First-principles data

FeNb4C2 in Cmcm, no. 63 was studied in r2SCAN meta-GGA, where its n(Nb 4d) per atom summed over filled states equals 4.1, its band center ε_4d − EF of occupied Nb states equals -3.01 eV, its n(Fe 3d) per atom summed over filled states equals 6.7, its band center ε_3d − EF of occupied Fe states equals -2.44 eV, its n(C 2p) per atom summed over filled states equals 3.2 and its band center ε_2p − EF of occupied C states equals -4.30 eV.
Within r2SCAN+rVV10, C14H14CdN6O3S2 in C2/c, no. 15 is found to have a n(Cd 4d) per atom summed over filled states of 10, a Cd 4d-band center vs. VBM (occupied states) of -6.76 eV, a n(C 2p) per atom summed over filled states of 2.6, a C 2p-band center vs. VBM (occupied states) of -5.06 eV, a n(O 2p) per atom summed over filled states of 4.8 and an O 2p-band center vs. VBM (occupied states) of -3.10 eV.
Within r2SCAN meta-GGA, FeTeSe in Pmn21, no. 31 is found to have a n(Se 4p) per atom summed over filled states of 4.6 and a band center ε_4p − EF of occupied Se states of -3.82 eV.
Within r2SCAN meta-GGA, PdNb5Ta4 in P4/mmm, no. 123 is found to have a n(Ta 5d) per atom summed over filled states of 4.0, a band center ε_5d − EF of occupied Ta states of -1.72 eV, a n(Nb 4d) per atom summed over filled states of 4.3, a band center ε_4d − EF of occupied Nb states of -1.88 eV, a n(Pd 4d) per atom summed over filled states of 9.1 and a band center ε_4d − EF of occupied Pd states of -3.97 eV.